Calculations on Y2ScAlN4 (R3m) with DFT-PBE yield a unit cell dimension a of 3.281 Å, a c-axis length of 31.82 Å, a density of 5.136 g/cm³, an avg. NN distance rNN of 2.290 Å and a shortest interatomic distance d_min of 2.194 Å.

Calculations on WTiC2 (P-6m2) with RPBE (remark: doubtful: it includes the strain energy of another functional's geometry) yield a formation energy per atom of -0.37 eV/atom.

With DFT-PBEsol, we obtain for a beta-Ga2Se3(010) slab (17.5-Å-thick slab) an ionization potential of 5.37 eV.

Calculations on a Cd2SSe(11-20) slab (R-3m) (4.0-Å-thick slab) with optB86b-vdW yield an ionization potential of 5.50 eV.

With PET-OMat-S (machine-learned potential), we obtain for a Heusler LiAg2In(110) slab (9.4-Å-thick slab) a surface energy γ of 0.64 J/m².

With DFT-PBEsol, we obtain for InGa5P3As3 (Cm) an electron effective mass m* of 0.08 m₀.

With DFT-PBEsol, we obtain for the (11-20) surface of B2NP (R3m) (8.7 Å film) a surface energy γ of 0.63 J/m².

Calculations on a neutral vacancy on the molybdenum sublattice (VMo) (next to 3 S and 3 Te) in Mo2S3Te (P3m1) (24 atoms/cell) with HSEsol yield a maximum atom-resolved spin moment of 0.000 μB.

With WC, we obtain for an Ag2CuSb(100) slab (Pmn2_1) (9.2-Å-thick slab) (remark: doubtful: it includes the strain energy of another functional's geometry) a surface energy γ of 0.67 J/m².

Calculations on a 1T-PtTe2(10-10) slab (7.0-Å-thick slab) with DFT-PBEsol yield a surface energy γ of 0.54 J/m².

With DFT-PBE, we obtain for HgTiN2 (P3m1) (remark: doubtful) an average ε∞ of 9.416 and an isotropically averaged refractive index n(λ → ∞) of 3.069.

Calculations on a neutral vacancy on the scandium sublattice (VSc) in Y3ScCu4 (Im-3m) (32 atoms/cell) with DFT-PBE yield a N(E) within ~0.4 eV of EF of 0.771 states/eV per atom.

Calculations on a 2D form of ZrSeS with GLLB-SC yield a mh* (harmonic average over directions) of 0.244 m₀.

Calculations on Ga3AlPAs3 (Cm) with HSE06@PBE yield a computed band gap Eg of 1.74 eV.

With DFT-PBE, we obtain for an Au2CdHfSn2(11-20) slab (R3m) (9.2-Å-thick slab) a work function φ of 4.36 eV.

With rev-vdW-DF2, we obtain for a 2D form of orthorhombic SnSe (Pnma) (layer count 4) an avg. NN distance rNN of 2.763 Å, a vertical distance between the top and bottom atoms of 20.42 Å and a mean spacing of neighbouring layers of 5.829 Å.

Calculations on HfZr2CrN4 (R3m) with DFT-PBE yield a N(E) within ~0.4 eV of EF of 0.294 states/eV per atom, an electron spin polarization in an energy window around EF of -24.00 % and a maximum atom-resolved spin moment of 2.121 μB.

With optB88-vdW, we obtain for a 2D form of Ge2P2Te (P-3m1) (number of layers: 1) a N(E) within ~0.2 eV of EF of 0.394 states/eV per atom.

With rev-vdW-DF2, we obtain for a 2D form of Ta2PdSe6 (C2/m) (number of layers: 1) a N(E) within ~0.2 eV of EF of 0.150 states/eV per atom.

Calculations on a 2D form of BiSbBr6 (R3) (layer count 2) with PBE0@PBE yield a computed band gap Eg of 3.92 eV.

Calculations on In2Al3As5 (Imm2) with DFT-PBEsol yield a mh* (harmonic average over directions) of 0.358 m₀, a Voigt–Reuss–Hill shear modulus of 33.82 GPa, a Young's modulus (Voigt–Reuss–Hill average) of 86.48 GPa, a highest zone-center phonon frequency of the computed cell of 355.5 cm^-1, a Poisson's ratio (Voigt–Reuss–Hill average) of 0.278 and a HV (empirical estimate) of 5.107 GPa.

Calculations on a sheet of Sn2SSe3 (Pc) (2 layers) with optB88-vdW (remark: doubtful) yield a CBM depth below vacuum of 5.35 eV.

With DFT-PBEsol, we obtain for a neutral Cd-on-Pb antisite in Na2CdPb (F-43m) (32-atom cell, from the pure elements) (remark: doubtful: it includes the strain energy of another functional's geometry) a ΔEf of 0.12 eV.

Calculations on PbSnZnSe3 (P3m1) with rev-vdW-DF2 yield a unit cell dimension a of 4.117 Å and a c-axis length of 10.38 Å.